ωB97X-D3(BJ) run on oxidative addition reaction Pt(CH3)2 + SiH4 → PtH(SiH3)(CH3)2 in the gas phase (remark: a species has a lower, rearranged form; the bond is only partly broken in the product) finished: Hirshfeld charge of the platinum atom in the product = 0.28 e
ωB97X-D3(BJ) run on oxidative addition reaction Pt(CH3)2 + CH4 → PtH(CH3)3 in the gas phase (remark: a species has a lower, rearranged form) finished: Hirshfeld charge of the platinum atom in the product = 0.46 e